With RPBE + dilute-defect thermodynamics, we obtain for a single additional Ta atom in Ta2Si (I4/mcm) (on a Si site, having kicked out the Si atom) (remark: not checked against measurements) an effective formation energy at low temperature (stoichiometric crystal) of 7.15 eV.
With PBEsol + dilute-defect thermodynamics, we obtain for a single additional Ti atom in Ti5Si3 (P6_3/mcm) (on a Si site, having kicked out the Si atom) (remark: not checked against measurements) an effective formation energy at low temperature (stoichiometric crystal) of 2.50 eV.